Within r2SCAN-D4//ωB97X-D3(BJ), the gas-phase ion-pair formation e⁻ + MoCpBr2 → MoCpBr⁺ + Br⁻ + e⁻ (remark: not checked against measurements) is found to have a thermodynamic threshold (T = 0 K) of 6.62 eV.
Within r2SCAN meta-GGA, F occupying the oxygen site in amorphous 3:1:1 In-Ga-Zn oxide (four-coordinate oxygen site, bonds before substitution 1.96, 2.06 and 2.14 Å to Zn and 2.08 Å to In, εF at the CBM, ½F₂ and ½O₂ as references) (remark: a learned potential made the glass; not checked against measurements; one site in one model; the ion has left its site, so it's more like an interstitial near a neutral vacancy; in a larger cell the conduction band may take its electrons) is found to have a formation energy of the defect in the -1 charge state of 0.29 eV.
Si-Si scission by H₃PO₄(aq) (Si model cluster: Si(OH)₃-SiH₃) (associative pathway, 3 additional explicit waters, etchant concentration 1 mol/L) was studied in LC-ωPBE-D3(BJ)/SMD//B3LYP-D4 (remark: this method missed its lab check), where its ΔG‡(25 °C, largest rise from reactants or any earlier minimum) equals 113.7 kJ mol⁻¹ and its log10(k_Eyring/s⁻¹) per bond at 25 °C with 1 mol/L etchant equals -7.1.
gaseous IrF2⁺ (quintet, cation of: iridium difluoride) was studied in B2GP-PLYP-D3(BJ)//ωB97X-D3(BJ) (remark: the triplet is spin-contaminated, so the true gap may differ much), where its ΔE(quintet → triplet) excluding zero-point energy equals 0.39 eV.
Within optB88-vdW//rev-vdW-DF2, NH2 adsorbed on Al-terminated γ-TiAl(110) (remark: the same calculation in rev-vdW-DF2 missed its lab check) is found to have an E_f (vs. NH₃(g), H₂(g)) of -1.07 eV.
Er-doped rutile TiO₂ with 2 Er replacing Ti and 1 O vacancy per 12 formula units (lowest arrangement found, stress-free, space group Pm, the ideal rutile cell's axes a ≤ b, single domain at 0 K and fixed strain) was studied in r2SCAN+rVV10 with PBEsol's Born charges and ε∞ (remark: this method missed its lab check; the rutile cell can't hold a distortion that may lower it; functionals disagree on whether it's polar; the cell is polar, so this may be a frozen ferroelectric's response; its symmetry isn't settled; undoped rutile TiO2 comes out much too soft), where its dielectric constant along b between fields of ±1 MV/cm equals 57.2, its induced polarization along b at 1 MV/cm (stiffer sense) equals 4.93 μC cm⁻², its energy-storage density W at E = 1 MV/cm (E ∥ b, stiffer polarity) equals 2.30 J/cm³, its P(1 MV/cm) − P(0) along the softer sense of b equals 5.02 μC cm⁻² and its energy storage density at 1 MV/cm along b, in the softer direction equals 2.34 J/cm³.
Within r2SCAN-D4/SMD//B3LYP-D4, the oxidative attack of peracetic acid on the Si–Ge bond of SiH(GeH₃)F–GeH₃ (a cluster mimicking SiGe) in aqueous medium (3 extra explicit H2O, [etchant] = 1 M, multistep oxidation pathway) (remark: this method missed its lab check) is found to have a ΔG(separated reactants → reactant complex) at 25 °C of 25.8 kJ mol⁻¹, a G_rel of the intermediate (adduct, 25 °C, separated reactants as reference) of 30.8 kJ mol⁻¹, a Gibbs energy of the second transition state relative to the separated reactants (Ge-O forms, Si-Ge breaks, O-O breaks and 2 H transfers, 25 °C) of 30.5 kJ/mol and a Gibbs free energy of the product complex relative to the separated reactants at 25 °C of -425.8 kJ mol⁻¹.
An O atom (of a hydroxyl; neighbours Zn at 1.99 Å (which has 4 O), In at 2.18 Å (6 O), Zn at 2.31 Å (5 O); H at 0.978 Å; 0.98 Å from the defect) at interstitial H (charge +1; as a hydroxyl; nearest metals Zn at 2.3 Å, In at 2.5 Å, Zn at 2.6 Å, Ga at 2.6 Å and Zn at 2.8 Å) in amorphous-phase InGaZnO₄ was studied in HSE06 ΔSCF on r2SCAN geometries (remark: a learned potential made the glass; without the cell's charged background, about 0.2 eV higher per unit of positive charge), where its O 1s XPS binding energy shift vs. the mean over O atoms in the defect-free film equals 1.27 eV.
Within transition-state theory on optB88-vdW//r2SCAN+rVV10, the reaction RuO4 → RuO3* + O* at a full inhibitor layer of benzenethiol (bound by PhSH → C6H5S* + ½ H2; 5.4 per nm²) on bare Cu(111) surface (1.48 nm² surface unit cell, gas-phase pressure of 10 Pa) (remark: not checked against measurements; from a constrained structure, not a true saddle; the adsorbed precursor is ionized, so this holds only at about one per cell; the top may be a constrained point on the way into the layer; with estimated vibrations) is found to have a log10[k(250 °C)/s⁻¹] for the adsorbed precursor state reacting of -26.4.
Within DD-PBE0, H_i defect in amorphous In-Ga-Zn oxide, cation ratio In:Ga:Zn = 1:1:2 (structure 7, 162 atoms per cell, EF = EC, μ = ½E(H₂)) (remark: a learned potential made the glass; not checked against measurements) is found to have a formation energy of the charge -1 defect at its most stable site, with only hydrides counted in the -1 state of 0.10 eV.
Within HSE06 on r2SCAN+rVV10 geometries, a free-standing (100)-oriented anatase TiO₂ film (I41/amd, 4 cation layers thick) (no adsorbates) (remark: not checked against measurements; these methods wrongly put other TiO2 phases below rutile) is found to have an energy above the bulk P42/mnm rutile phase of 264.4 meV per cation and an energy of the bulk counterpart above bulk rutile (P42/mnm) of -91.7 meV per cation.
Mo2CoB2 in Immm ((111) top surface, current in that plane and perpendicular to [1-10], single crystal with fully diffuse surfaces) was studied in r2SCAN + a Boltzmann size-effect model (remark: not checked against measurements; its bulk resistivity comes from a calculation that missed its lab check), where its resistivity at 295 K for a film thickness of 5 nm equals 39.4 uOhm cm, its resistivity at 295 K for a film thickness of 10 nm equals 32.6 uOhm cm and its resistivity at 295 K for a film thickness of 20 nm equals 29.1 uOhm cm.